Computed values

Task: estimate the HISS result for NiAgCu2 (I-4m2) (remark: without LO-TO splitting).
Answer: maximum zone-center phonon frequency (no LO-TO splitting) 231 cm⁻¹